1. gaseous N(CH3)3: ωB97X-D3(BJ) dipole moment μ 0.68 D
2. two-atom system of uncharged Sr and Cs in free space, lowest electronic state found, positive if the Cs end is positive: scalar-relativistic r2SCAN dipole moment μ at an interatomic distance of 0.35 Å -1.84 D, dipole moment μ at an interatomic distance of 0.4 Å 0.17 D, dipole moment μ at an interatomic distance of 0.45 Å -1.39 D, dipole moment μ at an interatomic distance of 0.5 Å -2.20 D, dipole moment μ at an interatomic distance of 0.6 Å -2.04 D, dipole moment μ at an interatomic distance of 0.7 Å 0.68 D
3. gaseous Ru(dmbd)(CO)2, dmbd: 2,3-dimethylbutadiene: ωB97X-D3(BJ) dipole moment μ 3.22 D
4. gaseous c-C5H10, name: cyclopentane: ωB97M-V without VV10//ωB97X-D3(BJ) μ 0.02 D, electronic contribution to the mean static polarizability 8.95 Å^3
5. two-atom system of uncharged C and Bi in free space, lowest electronic state found, positive if the Bi end is positive: scalar-relativistic r2SCAN dipole moment μ at an interatomic distance of 1.8 Å 2.33 D, dipole moment μ at an interatomic distance of 2 Å 2.35 D
6. two-atom system of uncharged Be and Lu in free space, lowest electronic state found, positive if the Lu end is positive: scalar-relativistic r2SCAN dipole moment μ at an interatomic distance of 0.45 Å 0.85 D, dipole moment μ at an interatomic distance of 0.5 Å 1.10 D, dipole moment μ at an interatomic distance of 0.6 Å 1.71 D, dipole moment μ at an interatomic distance of 0.7 Å 2.36 D, dipole moment μ at an interatomic distance of 0.8 Å 2.90 D, dipole moment μ at an interatomic distance of 0.9 Å 3.30 D
7. gaseous SiCl4, name: silicon tetrachloride: ωB97M-V without VV10//ωB97X-D3(BJ) μ 0.00 D, electronic contribution to the mean static polarizability 11.5 Å^3
8. gaseous In(iPr)2, name: diisopropylindium: ωB97M-V without VV10//ωB97X-D3(BJ) μ 0.11 D
9. two-atom system of uncharged F and Br in free space, lowest electronic state found, positive if the Br end is positive: scalar-relativistic r2SCAN dipole moment μ at an interatomic distance of 0.45 Å -0.01 D, dipole moment μ at an interatomic distance of 0.5 Å 0.34 D, dipole moment μ at an interatomic distance of 0.6 Å -3.91 D, dipole moment μ at an interatomic distance of 0.7 Å -4.10 D, dipole moment μ at an interatomic distance of 0.8 Å -3.91 D, dipole moment μ at an interatomic distance of 0.9 Å -3.54 D
10. gaseous TeH(iPr): PBE0-D3(BJ) dipole moment 1.60 D, HOMO level -6.04 eV, computed energy difference between the LUMO and the HOMO 5.30 eV, ZPE 262.7 kJ mol⁻¹, standard molar entropy at 298 K 343 J/(mol K), harmonic wavenumber of the most intense infrared absorption 2146 1/cm
11. gaseous W(CF3)F5, name: pentafluoro(trifluoromethyl)tungsten: ωB97M-V without VV10//ωB97X-D3(BJ) μ 0.77 D
12. gaseous La(NEt2)3: PBE0-D3(BJ) dipole moment 3.09 D, HOMO level -5.12 eV, computed energy difference between the LUMO and the HOMO 4.16 eV, ZPE 1078.9 kJ mol⁻¹, standard molar entropy at 298 K 685 J/(mol K), harmonic wavenumber of the most intense infrared absorption 2919 1/cm